rev-vdW-DF2 predicts that the band of the bend of CH bonded to two C and Hf (mixed with the C-C stretch of CH bonded to two C and Hf; the 3rd highest in wavenumber of 7 such; 3 modes per cell) at the reacting site after the step O-H* + Hf(MeCp)2Me(OMe) → O-Hf(MeCp)Me(OMe)* + MeCpH on OH-terminated α-cristobalite SiO2(101) with 4.9 single Si-OH groups per nm² (1.6 nm² per periodic cell) (remark: such values missed their lab check in r2SCAN+rVV10; the product may have lower forms) has a mean harmonic wavenumber weighted by IR intensity of 1045 1/cm.
DD-PBE0 on HSE06 geometries predicts that Fe on Ga's site next to Sc on Ga's site in wurtzite GaN (P63mc) (charge +1, spin 2, about C1 symmetry, nucleus: Ga with 4 N at 1.92 to 1.98 Å, 3.23 Å from the atom with the most spin) has a nuclear quadrupole coupling constant (NQCC) of gallium-69 of 18.2 MHz and an atomic spin population (Voronoi partitioning) of 0.015 electrons.
ωB97M-V/SMD//B3LYP-D4 gives Si-O bond rupture in the Si(C6H5)(OH)2-OSiH3 model cluster by H3PO4-assisted water attack in aqueous solution, representing a low-k film or a silane monolayer (explicit solvation by 3 further H2O, 1 mol dm⁻³ etchant, by an associative mechanism) (remark: this method missed its lab check; in ωB97M-V/SMD it lies below a neighboring minimum, so is no barrier from that side) a free energy of the second transition state (2 hydrogen transfers) with respect to the isolated reactants at 25 °C of 85.9 kJ/mol and a G_rel of the 3rd TS (Si–O bond scission with H transfer, T = 25 °C, zero at isolated reactants) of 83.8 kJ/mol.
HSE06 hybrid DFT predicts that C_i near the Al2O3/4H-SiC(0001) interface (Al2O3/4H-SiC(000-1) C-face interface 2, 0.5 Å into the amorphous Al2O3, neighbours 1 C, 3 Si at q = +2 and 2 Al, 1 C, 1 Si at q = -4) (remark: one site in one model; the glass itself may hold the carrier; includes a wider rearrangement of the stack; involves a charge that breaks a bond of the interface's own; not converged with the cell's size; this method missed its lab check) has a defect level (-2/-3) above EV of 4H-SiC of 2.87 eV, an energy of the 4H-SiC CBM above the -2/-3 transition level of 0.26 eV, a -2/-3 CTL referenced to the VBM of amorphous Al2O3 of 5.28 eV and an Ec − E(-2/-3), amorphous Al2O3 of 0.16 eV.
HSE06 on r2SCAN geometries gives an In atom (bonded to 6 O at 2.03 to 2.23 Å) in amorphous indium-gallium oxide (1:1 In:Ga) (undefected host, quenched structure no. 7) (remark: such values missed their lab check, which had only other elements; a learned potential made the glass; the sign means little, as η is near 1) a ¹¹⁵In quadrupole coupling C_Q (eQV_zz/h) of 122 MHz.
r2SCAN+rVV10 gives the reaction NH2N(CH3)2(g) → NH2* + N(CH3)2* (dissociative adsorption; NH2 goes to the N rest atom and N(CH3)2 to the Al adatom) at an adatom and the nearest rest atom (bare Al and bare N) on clean AlN(000-1) surface with aluminum adatoms in a (2×2) arrangement (in-plane supercell area 1.00 nm²) a Bader charge of reacting Al (TS) of 2.49 e.
r2SCAN+rVV10//rev-vdW-DF2 gives the reaction Al(CH3CH(CH2)CH3)3F* + ZrF3* → Al(CH3CH(CH2)CH3)2F* + Zr(CH3CH(CH2)CH3)F3* on Al-terminated D023-ZrAl3(110) (remark: this method puts whole depositions too far uphill) a ΔE_rxn (species adsorbed separately) of -1.01 eV.
HSE06 + one-dimensional multiphonon theory predicts that Ru(i) in 4H-SiC (P63mc, hexagonal) (μ_tot(q = +2) = 0 μB, μ_tot(q = +1) = 1 μB) (remark: the carrier changes its orbital on the way; from an extrapolated curve; other routes probably dominate; such values missed their lab check badly, and real capture can be far faster) has a direct NMP electron capture cross section, 300 K, charge state +2 of 8.9e-16 cm², a direct NMP electron capture cross section, 150 K, charge state +2 of 1.2e-15 cm², a direct NMP electron capture cross section, 450 K, charge state +2 of 1.1e-15 cm², an electron capture coefficient Cn at 300 K by direct multiphonon capture, initial charge state +2 of 1.8e-08 cm³/s and an apparent activation energy for thermally activated electron capture, from σn(T) near 300 K, capture at charge +2 of 0.00 eV.